Simulation summary

Within PBE, a neutral N vacancy (next to 2 Al and 4 Sc) in Sc4AlN5 [C2/m] (30-atom cell, from the pure elements) is found to have a defect formation energy of 3.0 eV.
A neutral Ga-on-Al antisite (site 1 of 2) in GaAl2N3 [P3m1] (24-atom cell, from the pure elements) was studied in PBEsol, where its defect formation energy equals 1.7 eV.
Neutral V_{Si} (next to 3 Mo, 5 Si and 2 W) in WMoSi4 [Cmmm] (48-site supercell, all Δμ = 0 relative to the elemental phases) was studied in r2SCAN, where its defect formation energy equals 2.8 eV.
Neutral V_{Sn} (site 1 of 3) in Sn3Ge5 [P3m1] (32-atom supercell, Sn-rich conditions) was studied in r2SCAN+rVV10 (remark: doubtful: it includes the strain energy of another functional's geometry), where its defect formation energy equals 3.0 eV.
Within PBEsol, a neutral Sc vacancy (site 1 of 3) in Sc6InN7 [C2/m] (28-atom cell, from the pure elements) is found to have a defect formation energy of 9.6 eV.
Neutral Sb_{Se} in Sb3AsSe3 [R3m] (28-site supercell, all Δμ = 0 relative to the elemental phases) was studied in PBEsol, where its defect formation energy equals 1.0 eV.
Within r2SCAN, neutral V_{Ca} in cesium calcium chloride [Cmmm] (-1.5% biaxial strain in the (110) plane of the ordered structure, 30-atom supercell, referenced to the pure elements) (remark: doubtful: it includes the strain energy of another functional's geometry) is found to have a defect formation energy of 10.9 eV.
Neutral V_{Y} in YSc2InN4 [I-4m2] (32-site supercell, all Δμ = 0 relative to the elemental phases) was studied in LDA (remark: doubtful: it includes the strain energy of another functional's geometry), where its defect formation energy equals 9.6 eV.
Within LDA, a neutral W vacancy (site 2 of 2) in W3MoS8 [P-6m2] (36-atom cell, from the pure elements) (remark: doubtful: it includes the strain energy of another functional's geometry) is found to have a defect formation energy of 6.0 eV.
Within LDA, neutral V_{Hf} in HfZrC2 [Pmmn] (32-site supercell, all Δμ = 0 relative to the elemental phases) is found to have a defect formation energy of 9.8 eV.
A neutral Al vacancy (site 3 of 3) in Al3BAs4 [R3m] (32-atom cell, from the pure elements) was studied in MACE-MPA-0+D3(BJ) (machine-learned potential), where its defect formation energy equals 3.0 eV.
A neutral W-on-Ti antisite in TiW2CN2 [P-6m2] (24-atom cell, from the pure elements) was studied in r2SCAN+SOC (remark: doubtful: it includes the strain energy of another functional's geometry), where its defect formation energy equals 2.4 eV.
A neutral Se-on-W antisite (next to 6 Se) in W2SSe3 [P3m1] (24-atom cell, from the pure elements) was studied in PBE (remark: doubtful: it includes the strain energy of another functional's geometry), where its defect formation energy equals 5.3 eV.
Within PBE+D3, a neutral Sb vacancy (next to 2 Se and 4 Te) in Sb4SeTe5 [P-1] (30-atom cell, from the pure elements) (remark: doubtful: it includes the strain energy of another functional's geometry) is found to have a defect formation energy of 1.4 eV.
Within vdW-DF-C09, neutral V_{N} (site 3 of 4) in TaMoN2 [P3m1] (32-site supercell, all Δμ = 0 relative to the elemental phases) (remark: doubtful: it includes the strain energy of another functional's geometry) is found to have a defect formation energy of 2.6 eV.
Neutral V_{Li} in LiAlSn2O6 [R3] (40-site supercell, all Δμ = 0 relative to the elemental phases) was studied in PBE+D3 (remark: doubtful: it includes the strain energy of another functional's geometry), where its defect formation energy equals 5.8 eV.
Neutral V_{Sb} in ScGe2SbTe5 [P3m1] (36-site supercell, all Δμ = 0 relative to the elemental phases) was studied in r2SCAN+rVV10 (remark: doubtful), where its defect formation energy equals 1.0 eV.
Within SevenNet-0 (machine-learned potential), neutral Te_{i} in zirconium ditelluride [P-3m1] (27-atom supercell, Te-rich conditions) (remark: doubtful: it includes the strain energy of another functional's geometry) is found to have a defect formation energy of 2.5 eV.
Within PBE, neutral Ge_{Si} in SnSiGe2 [Pmn2_1] (32-site supercell, all Δμ = 0 relative to the elemental phases) (remark: doubtful: it includes the strain energy of another functional's geometry) is found to have a defect formation energy of 0.0 eV.
Within AM05, neutral V_{Se} (site 2 of 3) in Mg4SSe3 [R3m] (32-site supercell, all Δμ = 0 relative to the elemental phases) (remark: doubtful: it includes the strain energy of another functional's geometry) is found to have a defect formation energy of 3.6 eV.
Within PBEsol, a neutral Ge vacancy in SiGe [Imm2] (under -1% of biaxial strain in the (001) plane ({100} on the underlying tetragonal axes), 32-atom cell, Si-rich) is found to have a defect formation energy of 3.0 eV.
A neutral H interstitial in Pt [Fm-3m] (27-atom cell, from the pure elements) was studied in PET-OMat-S (machine-learned potential), where its defect formation energy equals 0.5 eV.
Neutral As_{Co} in CaCo2As2 [I4/mmm] (25-site supercell, all Δμ = 0 relative to the elemental phases) was studied in PBEsol, where its defect formation energy equals 2.5 eV.
Neutral v_{O} in rutile vanadium dioxide [P4_2/mnm] (24-atom supercell, O-rich conditions) was studied in LAK (remark: doubtful: it includes the strain energy of another functional's geometry), where its defect formation energy equals 3.8 eV.